* Rh(CH2CHCHCH2)* + O* → Rh* + CH2CHCHCH2O* on Rh(111): RPBE//rev-vdW-DF2 (remark: the saddle is only one stage's, and another may be higher; DFT didn't follow the whole path) E_act vs. separately adsorbed reactants 1.81 eV
* L12-ordered CuAu3, (111) top surface, current along [10-1], single crystal with fully diffuse surfaces: r2SCAN + a Boltzmann size-effect model (remark: not checked against measurements; its bulk resistivity comes from a calculation that missed its lab check) resistivity of a 5 nm wide square wire at 295 K 24.1 μΩ cm, resistivity of a 10 nm wide square wire at 295 K 14.7 μΩ cm, resistivity of a 20 nm wide square wire at 295 K 9.86 μΩ cm
* isolated system of one neutral silicon atom and one neutral argon atom, lowest electronic state found, relative to the separate atoms: scalar-relativistic PBE0 (remark: not checked against measurements) V(r = 1.6 Å) 6.657 eV, V(r = 1.8 Å) 2.992 eV, V(r = 2 Å) 1.343 eV, V(r = 2.2 Å) 0.575 eV, V(r = 2.4 Å) 0.216 eV, V(r = 2.6 Å) 0.055 eV
* amorphous Ga-Zn oxide (Ga:Zn = 1:5), Zn atom (neighbours O at 1.87, 1.95, 1.96 and 2.01 Å; nearest metal Zn at 2.88 Å; 2.41 Å from the defect) at an O vacancy (charge +1; the missing O was bonded to 4 Zn; nearest metals Zn at 1.8 Å, Zn at 1.9 Å, Zn at 2.4 Å, Zn at 3.0 Å and Zn at 3.1 Å): HSE06 on r2SCAN geometries (remark: not checked against measurements; a learned potential made the glass; the isotropic part lacks core polarization; this form is never the stable one in HSE06) isotropic ⁶⁷Zn hyperfine coupling constant -6.0 MHz, principal value of A(⁶⁷Zn) with the smallest magnitude -5.1 MHz, zinc-67 principal hyperfine parameter A of intermediate magnitude -5.9 MHz, largest-magnitude ⁶⁷Zn A-tensor principal component -6.9 MHz
* amorphous HfO2 with 6.7 OH/nm², reaction O-H* + MoCl5 → O-MoCl4* + HCl at a full inhibitor layer of ethanol (bound by EtOH + OH* → C2H5O* + H2O; 5.9 per nm²), 1.19 nm² cell: HSE06-D3(BJ)//r2SCAN+rVV10 (remark: not checked against measurements; from a constrained structure, not a true saddle; one patch of a glass that a learned potential made) transition-state energy relative to the separated reactants 0.10 eV, transition-state energy difference between the inhibited and uninhibited surfaces (inhibited − uninhibited, each at its best site) 2.46 eV
* copper (111) (clean starting surface, added fluorine coverage 4.6 nm⁻²), recoil ejection of F from the surface, kick along the outward normal to the F atom, which has 3 F-Cu bonds to the surface and is outermost, 0.66 nm² cell at 0 K, one trajectory after a recoil of 4.279 eV: r2SCAN molecular dynamics (remark: the fragment may still share charge with the slab where its flight was stopped) net potential-energy increase ΔEp after 8.35 fs 0.74 eV, net potential-energy increase ΔEp after 18.13 fs 1.89 eV, net potential-energy increase ΔEp after 28.1 fs 2.65 eV, net potential-energy increase ΔEp after 42.79 fs 3.14 eV
* SiO2/GaN stack with interfaces on the polar GaN faces, Si atom (bonded to 4 O at 1.58 to 1.68 Å; 2.4 Å from the defect's centre; 2.4 Å into the amorphous SiO2 from the interface at the N face (000-1) of GaN) at interstitial H (charge +1; 3.6 Å into the amorphous SiO2 from the interface at the N face (000-1) of GaN) in a stack: r2SCAN ΔSCF on HSE06 geometries (remark: atoms' shifts narrowly missed their lab check; one small model of the interface; the frozen core made Si's shifts 12% too large in test molecules) Si 2p BE shift vs. the same atom without the defect 1.59 eV
* MoOCl4 adsorbed on Si-terminated Mo5Si3(110): detailed balance with unit sticking on r2SCAN+rVV10//rev-vdW-DF2 (remark: the same calculation in rev-vdW-DF2 missed its lab check on binding energies) log10 k_des(200 °C) in s⁻¹ -21.4, log10 k_des(300 °C) in s⁻¹ -14.5, log10 k_des(400 °C) in s⁻¹ -9.7
* bare C54-phase TiSi2(001), bis(cyclopentadienyl)ruthenium adsorbed, 1.57 nm² cell: transition-state theory on optB88-vdW//r2SCAN+rVV10 (remark: not checked against measurements; includes a rearrangement of the surface; the adsorbed molecule has a nearly broken bond; the slab has a lower form) Arrhenius activation energy of molecular desorption at 250 °C 2.17 eV, 150 °C rate constant for desorption as the intact molecule, as log10(k/s⁻¹) -9.0, 250 °C rate constant for desorption as the intact molecule, as log10(k/s⁻¹) -4.1, 350 °C rate constant for desorption as the intact molecule, as log10(k/s⁻¹) -0.7, 450 °C rate constant for desorption as the intact molecule, as log10(k/s⁻¹) 1.6
* diamond-cubic Ge, Sr_Ge: r2SCAN with HSE06 band edges (remark: an unsure finite-size correction; not converged with the cell's size; spin-orbit coupling matters here, and is left out; a charge may not be stable; this method missed its lab check) (0/-) thermodynamic transition level above the valence band edge 0.23 eV, (0/-) thermodynamic transition level below the conduction band edge 0.53 eV, (-/2-) thermodynamic transition level above the valence band edge 0.41 eV, (-/2-) thermodynamic transition level below the conduction band edge 0.35 eV
* the reaction MoCl* → Mo* + Cl* on Mo(321) precovered with 7.2 Cl per nm², 1.11 nm² cell: rev-vdW-DF2 (remark: this method missed its lab check on clean surfaces' barriers; the barrier may be far too high, as the path may not begin at the reactant's lowest pose; the saddle has no imaginary mode on a rigid slab; the layer rearranges into a higher form than its reference, and a lower one may exist) transition-state destabilization relative to the clean surface, both energies referenced to the gas (positive = less stable) 2.40 eV
* c-Si, N_Si-C_Si complex, charge 0, spin 1/2, about C3v symmetry, nucleus: C with 3 Si at 1.90 Å, part of the defect and with the most spin: HSE06 (remark: sensitive to the k-mesh; rough, as it's sensitive to the k-mesh) ¹³C hyperfine tensor eigenvalue with the smallest absolute value 20.2 MHz, ¹³C hyperfine principal value A2 (intermediate in magnitude) 20.2 MHz, ¹³C hyperfine principal value Azz (largest in magnitude) 168 MHz, part of the ¹³C hyperfine constant a_iso due to core-electron spin polarization -58.9 MHz
* borosilicate glass with four B to 15 Si (modelled as Si30B8O72), reaction B-O + NH3 → B-NH2 + H-O of one molecule with one B-O bond, at one 1.36 Å bond picked for a low transition state, with the attacked B bonded to 3 O, and the leaving O to 1 B and 1 Si at an angle of 141° to the bond: rev-vdW-DF2 on r2SCAN+rVV10 geometries (remark: the same calculation in r2SCAN+rVV10 missed its lab check on reaction energies; the glass is a bond-switching model) reaction energy ΔE referenced to the isolated molecule and the bare glass, negative if favorable -0.17 eV
* amorphous hydrogenated silicon nitride (SiN:H) with 20 atomic percent hydrogen (simulation cell Si44N62H26), one H2O molecule: rev-vdW-DF2 on r2SCAN+rVV10 geometries (remark: not checked against measurements; the glass is a bond-switching model; for the intact gas, which may also react with the glass) insertion energy at the most favorable site (from the gas phase, negative when bound, median across 5 cells) -0.65 eV
* OH-terminated α-cristobalite SiO2(101) bearing 4.9 single Si–OH groups per square nanometer, Si atom (in C4H13N2Si; bonded to H and 2 N, and to O of the surface) of the adsorbed product of the step O-H* + SiH(NMe2)3 → O-SiH(NMe2)2* + HNMe2, coverage 0.61 per nm²: r2SCAN ΔSCF on r2SCAN+rVV10 geometries (remark: not checked against measurements; the product may have lower forms) core-level Si 2p3/2 binding-energy shift (relative to Si bonded to H and 3 N in gaseous SiH(NMe2)3) 1.14 eV, initial-state part of the Si 2p3/2 shift (relative to Si bonded to H and 3 N in gaseous SiH(NMe2)3) 1.54 eV, final-state (screening) part of the Si 2p3/2 shift (relative to Si bonded to H and 3 N in gaseous SiH(NMe2)3) -0.40 eV
* a-InGaZnO (In:Ga:Zn = 3:1:1), In atom (neighbours O at 2.08, 2.08, 2.12 and 2.14 Å; H at 1.82 Å; nearest metal Zn at 3.28 Å; 1.82 Å from the defect) at an O vacancy holding one H (charge +1; as H on metal; the missing O was bonded to 3 In; nearest metals In at 2.1 Å, In at 2.1 Å, In at 2.1 Å, Ga at 3.5 Å and In at 3.8 Å): HSE06 on r2SCAN geometries (remark: such values missed their lab check, which had only other elements; a learned potential made the glass) C_Q(¹¹⁵In) 349 MHz, η (EFG) 0.12